First-principles data

compound; space group; theory; vertical excitation energy to the ⁴T2 state of Cr(III) [eV]; energy of the ⁴T1(F) ligand-field band of trivalent chromium [eV]
ScAlF6; R-3; NEVPT2; 1.80; 2.78